* orthorhombic HfZr2AlC4 (Pmmm): DFT (PBEsol) lowest ω_opt(Γ) (< 0 if imaginary) 136.0 1/cm, electron-phonon interaction constant lambda 0.484, conduction-electron mean free path at 300 K 6.707 nm